First-principles data

[DFT (r2SCAN)] Al6Fe [Cmcm, #63], Ge incorporated on the Al sublattice (site 2 of 3), sublattice concentration 1/24: a-axis length = 7.357 Å, b-axis lattice constant = 6.405 Å, cell parameter along the c axis = 8.731 Å, average bond length at the dopant site (11 nearest neighbors) = 2.748 Å, relative variation of the volume per atom = 0.194 %
[hybrid DFT (HSE06)] Zn2HgSSe2 [P3m1, #156]: a-axis length = 4.063 Å, cell parameter along the c axis = 10.07 Å
[DFT (r2SCAN)] MgZrCo4 [F-43m]: a-axis length = 6.870 Å
[DFT (r2SCAN)] Sc2PBi [R-3m, #166], La incorporated on the Sc sublattice, sublattice concentration 1/14: a-axis length = 3.963 Å, cell parameter along the c axis = 20.50 Å, average bond length at the dopant site (3 nearest neighbors) = 2.918 Å, relative variation of the volume per atom = 2.919 %
[DFT (r2SCAN)] SnNi2Sb [Pmmn, #59], Al incorporated on the Sb sublattice, sublattice concentration 1/8: a-axis length = 3.936 Å, b-axis lattice constant = 5.039 Å, cell parameter along the c axis = 6.781 Å, average bond length at the dopant site (6 nearest neighbors) = 2.539 Å, relative variation of the volume per atom = -1.131 %
[r2SCAN+D3(BJ)] NbGeTe4 [Cmc2_1, #36]: a-axis length = 3.834 Å, b-axis lattice constant = 16.09 Å, cell parameter along the c axis = 10.87 Å, mass density = 6.696 g/cm³, mean nearest-neighbour (NN) spacing = 2.753 Å, average interlayer spacing = 8.043 Å
[DFT (r2SCAN)] Ga5In2Sb7 [Cm, #8], Te incorporated on the Sb sublattice (site 1 of 7), 14.3% Te substitution: a-axis length = 14.76 Å, b-axis lattice constant = 4.492 Å, cell parameter along the c axis = 13.35 Å, average bond length at the dopant site (4 nearest neighbors) = 2.847 Å, relative variation of the volume per atom = 2.959 %
[DFT (r2SCAN)] Ga6Al2NP7 [R3m]: a-axis length = 3.790 Å, cell parameter along the c axis = 74.13 Å
[DFT (r2SCAN)] Mo7V [R-3m, #166], Nb incorporated on the vanadium sublattice, sublattice concentration 1/4: a-axis length = 8.874 Å, cell parameter along the c axis = 10.88 Å, average bond length at the dopant site (8 nearest neighbors) = 2.739 Å, relative variation of the volume per atom = 0.926 %
[DFT (r2SCAN)] Cr3Nb2Si [P6_3/mmc, #194], As incorporated on the Si sublattice, sublattice concentration 1/6: a-axis length = 4.837 Å, cell parameter along the c axis = 8.129 Å, average bond length at the dopant site (6 nearest neighbors) = 2.511 Å, relative variation of the volume per atom = 0.332 %
[DFT (r2SCAN)] ZnCu8La3 [P3m1, #156]: a-axis length = 5.260 Å, cell parameter along the c axis = 8.580 Å
[DFT (r2SCAN)] SnPb4S5 [C2/m, #12]: a-axis length = 13.95 Å, b-axis lattice constant = 4.206 Å, cell parameter along the c axis = 10.31 Å